Computed values

With HSE06 on r2SCAN geometries, we obtain for an In atom (bonded to 5 O; 3.32 Å from the defect) at interstitial H (charge -1; as H on metal; nearest metals In at 1.8 Å, Zn at 2.7 Å, Zn at 2.7 Å, Ga at 2.9 Å and Ga at 3.3 Å) in low-density non-crystalline InGaZnO₄ (mass density 5.24 g/cm³) (remark: such values missed their lab check, which had only other elements; a learned potential made the glass; usually not the lowest form at this charge) a ¹¹⁵In quadrupolar coupling constant C_Q of -201 MHz.